Within r²SCAN, Zr<sub>3</sub>Y<sub>4</sub>O<sub>12</sub> (space group P1) (remark: signs depend on the cell's orientation) is found to have a piezoelectric charge constant (d<sub>21</sub>) of -2.0 pC/N, a piezoelectric charge constant (d<sub>22</sub>) of 3.8 pC/N, a piezoelectric charge constant (d<sub>23</sub>) of 0.3 pC/N, a piezoelectric charge constant (d<sub>24</sub>) of -2.4 pC/N, a piezoelectric charge constant (d<sub>25</sub>) of -0.3 pC/N and a piezoelectric charge constant (d<sub>26</sub>) of -0.7 pC/N. Within HSE06 with spin–orbit coupling, monoclinic zinc diarsenide is found to have an intrinsic electrical conductivity in the most conductive direction divided by the relaxation time at 600 K of 0.0012 ×10¹⁸ per Ω m s, an intrinsic electrical conductivity in the most conductive direction divided by the relaxation time at 900 K of 0.046 ×10¹⁸ per Ω m s, a second-highest principal conductivity over scattering time at 600 K without doping of 0.00040 ×10¹⁸ per Ω m s, a second-highest principal conductivity over scattering time at 900 K without doping of 0.012 ×10¹⁸ per Ω m s, a smallest principal value of intrinsic σ/τ at 600 K of 0.00025 ×10¹⁸ per Ω m s and a smallest principal value of intrinsic σ/τ at 900 K of 0.0073 ×10¹⁸ per Ω m s. Within r2SCAN+rVV10, InK<sub>3</sub>P<sub>2</sub> (space group Ibam) is found to have a high-frequency edge of the phonon DOS of 286 cm⁻¹, a highest zone-center longitudinal optical phonon frequency of 286 cm⁻¹, a DOS-weighted average phonon frequency ω<sub>av</sub> of 141 cm⁻¹, an equivalent Debye temperature for the first phonon frequency moment of 271 K, a maximum phonon gap of 8 cm⁻¹ and a zero-point energy of 26.3 meV atom⁻¹. iron trigallide (FeGa<sub>3</sub>) (space group P4<sub>2</sub>/mnm) (for T = 600 K) was studied in r²SCAN, where its lattice contribution to the thermal conductivity equals 3.0 W/m-K, its lattice thermal conductivity κ<sub>pure</sub> of isotopically pure material equals 3.0 W/m-K, its lattice thermal conductivity including grain-boundary scattering (100 nm grains) equals 2.2 W/m-K, its phonon thermal diffusivity D<sub>ph</sub> equals 1.1 mm²/s, its isochoric volumetric heat capacity equals 2.61 MJ/(m³ K) and its anharmonic phonon line width in % of frequency (heat-capacity-weighted average) equals 2.6. Cu<sub>3</sub>GeF<sub>8</sub> (space group C222) was studied in r²SCAN (remark: has imaginary modes), where its maximum imaginary frequency in the phonon spectrum (given as negative) equals -67 cm⁻¹. Within r2SCAN with spin–orbit coupling, hole carriers in antiperovskite TlSm<sub>3</sub>C (remark: The undoped crystal's own electrons and holes change the coefficient by 10 μV/K or more up to 10²⁰ per cm³ at 300 K, up to 10²¹ at 600 K and up to 10²¹ at 900 K, and the second set's often at heavier doping and lower temperature too. Those values hang on the overlap, and on giving electrons and holes the same relaxation time. r2SCAN can close a real gap. In the DFT code and without spin-orbit coupling, HSE06 gives these bands no gap) is found to have an absolute Seebeck coefficient S(T = 300 K) at doping level N = 1e+18 cm⁻³ of 19 uV/K, an absolute Seebeck coefficient S(T = 300 K) at doping level N = 1e+19 cm⁻³ of 20 uV/K, an absolute Seebeck coefficient S(T = 300 K) at doping level N = 1e+20 cm⁻³ of 32 uV/K and an absolute Seebeck coefficient S(T = 300 K) at doping level N = 1e+21 cm⁻³ of 50 uV/K. Electrons in the conduction band of titanium disulphide (TiS<sub>2</sub>) (space group R-3m) was studied in r2SCAN with spin–orbit coupling (remark: The undoped crystal's own electrons and holes change the coefficient by 10 μV/K or more up to 10¹⁹ per cm³ at 300 K, up to 10²⁰ at 600 K and up to 10²⁰ at 900 K, and the second set's often at heavier doping and lower temperature too. Those values, of which some even have their sign reversed, hang on the gap, and on giving electrons and holes the same relaxation time. r2SCAN usually makes a gap too narrow. HSE06 gives these bands a gap of 0.61 eV), where its absolute Seebeck coefficient S(T = 900 K) at doping level N = 1e+18 cm⁻³ equals 66 uV/K, its absolute Seebeck coefficient S(T = 900 K) at doping level N = 1e+19 cm⁻³ equals 55 uV/K, its absolute Seebeck coefficient S(T = 900 K) at doping level N = 1e+20 cm⁻³ equals -61 uV/K and its absolute Seebeck coefficient S(T = 900 K) at doping level N = 1e+21 cm⁻³ equals -169 uV/K. Within r²SCAN, LaSiF<sub>7</sub> (space group P2<sub>1</sub>/c) is found to have a constant-volume specific heat (Cv, 298 K) of 0.583 kJ/(kg K). Within r²SCAN, Ca2H3Br (space group P-3m1) is found to have a heat of formation of -1.09 eV atom⁻¹. InAu<sub>2</sub>Te<sub>3</sub> (space group Cc) was studied in r2SCAN+rVV10, where its mean on-site interatomic force constant (IFC) for Au equals 70 N/m, its mean on-site interatomic force constant (IFC) for In equals 102 N/m and its mean on-site interatomic force constant (IFC) for Te equals 119 N/m. Electrons in the conduction band of silver hexafluorotantalate (AgTaF<sub>6</sub>) (space group P-31c) was studied in r2SCAN with spin–orbit coupling (remark: The electrons are so heavy that they may hop rather than move in bands, which the calculation assumes), where its absolute Seebeck coefficient S(T = 900 K) at doping level N = 1e+18 cm⁻³ equals -832 uV/K, its absolute Seebeck coefficient S(T = 900 K) at doping level N = 1e+19 cm⁻³ equals -633 uV/K, its absolute Seebeck coefficient S(T = 900 K) at doping level N = 1e+20 cm⁻³ equals -435 uV/K and its absolute Seebeck coefficient S(T = 900 K) at doping level N = 1e+21 cm⁻³ equals -235 uV/K. Cd4TeSe2S (space group I-42m) was studied in r2SCAN+rVV10, where its rms atomic displacement of cadmium per Cartesian direction at 0 K equals 0.048 Å, its rms atomic displacement of tellurium per Cartesian direction at 0 K equals 0.042 Å, its rms atomic displacement of selenium per Cartesian direction at 0 K equals 0.046 Å and its rms atomic displacement of sulfur per Cartesian direction at 0 K equals 0.054 Å. InGeTe<sub>3</sub> (space group P-31m) was studied in r2SCAN+rVV10, where its pressure coefficient dω/dp of the highest optical phonon equals 4.2 cm-1/GPa, its Grüneisen parameter of the highest-frequency mode equals 0.33, its smallest Gruneisen parameter of phonon modes at 50 cm-1 and above equals -0.4 and its bulk modulus (K) equals 23 GPa. Y<sub>3</sub>Ge<sub>5</sub> (space group Fdd2) (for T = 300 K) was studied in r²SCAN (remark: metallic, and in good metals electrons carry most of the heat; the lattice part leaves out scattering by electrons, so may be too high), where its Wiedemann–Franz estimate of κ<sub>e</sub> at T = 300 K equals 6.0 W/m-K, its lattice contribution to the thermal conductivity equals 1.3 W/m-K, its lattice thermal conductivity κ<sub>pure</sub> of isotopically pure material equals 1.3 W/m-K, its lattice thermal conductivity including grain-boundary scattering (100 nm grains) equals 1.1 W/m-K, its phonon thermal diffusivity D<sub>ph</sub> equals 0.72 mm²/s, its isochoric volumetric heat capacity equals 1.85 MJ/(m³ K) and its anharmonic phonon line width in % of frequency (heat-capacity-weighted average) equals 2.8. Within r²SCAN, YSr<sub>2</sub>SbO<sub>6</sub> (space group P2<sub>1</sub>/c) is found to have a wavenumber of the highest-lying longitudinal polar phonon of 719 cm⁻¹. Within r2SCAN+rVV10, 2H-WSe2 (space group P63/mmc) (at 600 K) is found to have a force from third-order IFCs as % of that from second-order IFCs at classical thermal displacements of 17, a percentage contribution of four-phonon processes to the scattering of heat-carrying phonons of 5 and a percentage contribution of tunneling to thermal conductivity of 0.00.